First-principles data

compound & space group & theory & DOS near EF (about ±0.2 eV) [states/eV per atom] \\
\hline
Mg3Y4Ag & P4/mmm & HSE & 0.685 \\